{"formula": "clean (001)-oriented C54 TiSi2 surface", "case": "surface Ti atom (bonded to 8 Si, and to S of the adsorbate; level with the adsorbate-free surface's top heavy atom) beside intact adsorbed EtSH, adsorbed at an areal density of 0.64/nm²", "xc": "RPBE ΔSCF on r2SCAN+rVV10 geometries", "remark": "its lab check passed, but had no case like this; the thin slab distorts; the surface is metastable, as it has a lower form; its calibration, in a metal, may not carry over", "Ti 2p3/2 core-electron binding energy (CEBE) from EF on a scale anchored to one measured line [eV]": 453.86}
{"formula": "O-terminated TiN(111) (1 ML of O on the sites of the next N layer, with H on one third of the O atoms)", "case": "surface Ti atom (bonded to 2 O and 3 N, and to N of the adsorbate; 1.0 Å below the adsorbate-free surface's top heavy atom; one of 2 alike) beside adsorbed atomic N, adsorbed at an areal density of 1.08/nm²", "xc": "RPBE ΔSCF on r2SCAN+rVV10 geometries", "remark": "its lab check passed, but had no case like this; an idealized termination; its calibration, in a metal, may not carry over; a bond of the surface opens", "Ti 2p3/2 core-electron binding energy (CEBE) from EF on a scale anchored to one measured line [eV]": 455.31}
{"formula": "hydroxylated anatase TiO2(001) slab with 4.7 terminally bound OH per nm² of surface", "case": "Ti atom (in C6H15O3Ti; bonded to 3 O, and to 2 O of the surface) of the adsorbed product of the step O-Ti(OiPr)3* + H2O → O-Ti(OH)(OiPr)2* + iPrOH (earlier: Ti(OiPr)4 binds at O-H and loses OiPr as iPrOH), adsorbed at an areal density of 0.78/nm²", "xc": "r2SCAN ΔSCF on r2SCAN+rVV10 geometries", "remark": "its lab check passed, but had no case like this; the real surface's full reconstruction is left out; its calibration, in a metal, may not carry over; the product may have lower forms; less sure for a transition metal in a compound", "Ti 2p3/2 core-level binding energy (CLBE, from the surface's pre-adsorption vacuum level, aligned to one measured peak) [eV]": 463.03}
{"formula": "monoclinic HfO2(010) slab contacted on both sides by TiN(001), with a surplus of 3.7 O atoms nm⁻²", "case": "Ti atom (bonded to 1 O at 1.95 Å, 4 N at 2.04 to 2.26 Å and 1 C at 2.08 Å; bonded to the added C; in the electrode's outer plane) at C on N's site (in the electrode's outer plane) in a stack", "xc": "LAK ΔSCF on r2SCAN geometries", "remark": "atoms' shifts narrowly missed their lab check; one small model of the interface", "BE(Ti 2p3/2) from the Fermi level after calibration against a single measured line [eV]": 455.71, "Ti 2p core-level shift relative to the mean binding energy inside the defect-free electrode [eV]": 0.87}